First-principles data

## CF2 adsorbed on Si(100)-(2×1), with one Cl on each dimer atom, coverage 0.85 per nm², intact
r²SCAN+rVV10 results
remark: not checked against measurements; at best metastable, as a reacted form is lower in r2SCAN+rVV10
Ead (negative values indicate attraction to the surface): -0.14 eV